DFT results

Task: estimate the HSE06 result for AgZn2AlSeS3 (Cm).
Answer: calculated band gap 2.86 eV

Task: estimate the SevenNet-0 (machine-learned potential) result for MnCo4Ga3 (R-3m).
Answer: bulk modulus 185 GPa

Q: What does PBEsol give for Cs4PdPtH4 (Cmmm)?
A: The vL (polycrystal) is 1.956 km/s, the transverse acoustic velocity vT in polycrystalline form is 0.916 km/s and the θD from the mean sound velocity is 104.7 K.

Q: What does r²SCAN give for ZrMoPt4 (Pmmm) (remark: without LO-TO splitting)?
A: The ω_max(Γ) is 211 cm-1.

Q: What does PBEsol+DMFT give for Fe4CoGa (P4/mmm)?
A: The long-time d-shell moment in the paramagnet (maximum over sites) is 2.336 Bohr magnetons and the max. d-shell μ_inst is 2.640 Bohr magnetons.

Q: What does PBEsol give for PtNi4Al5 (P4/mmm)?
A: The elastic constant C33 is 219.9 GPa, the elastic constant C44 is 112.2 GPa and the isotropic Poisson ratio (VRH) is 0.352.

Task: estimate the r²SCAN result for YPtP (P-6m2).
Answer: wavenumber of the lowest-lying optical phonon at the Brillouin zone centre (negative if imaginary) 63.96 cm-1

Task: estimate the PET-OMat-S (machine-learned potential) result for Hf2GaBi3 (P-4m2).
Answer: wavenumber of the lowest-lying optical phonon at the Brillouin zone centre (negative if imaginary) 54.43 cm-1

Q: What does PBEsol give for CaRh3InGe (P-6m2) (remark: without LO-TO splitting)?
A: The ω_max(Γ) is 277 cm-1.

Q: What does LDA give for SrCaGaSbO6 (I-4) (remark: doubtful)?
A: The directionally averaged hole effective mass (harmonic mean) is 1.393 m₀.

Q: What does LDA give for Sn2GeSSe5 (P3m1)?
A: The heat of formation is -0.28 eV per atom.

Task: estimate the r²SCAN result for Ta3Mo5 (Fmmm).
Answer: electron-phonon coupling strength λ 0.257 and electron mean free path at room temperature 17.08 nm